Computed values

| Formula | Space group | System | Method | Remark | Change in relaxed work of separation per O atom (bulk-to-surface segregation energy, negative if embrittling) [eV] | Relative shift of the relaxed separation work from the pure-crystal value [%] | Relaxed work of separation W_sep (both surfaces combined) [J/m^2] |
|---|---|---|---|---|---|---|---|
| hexagonal gallium(III) nitride | P6_3mc, hexagonal | (10-10) cleavage through a layer of interstitial O, wurtzite phase, O areal density 1.51 nm⁻², i.e. 1 per 4 in-plane primitive cells, no net charge, cleavage between atomic layers separated by 1.84 Å, mixed Ga/N termination on each side | r2SCAN | not checked against measurements | -2.14 | -14.0 | 3.19 |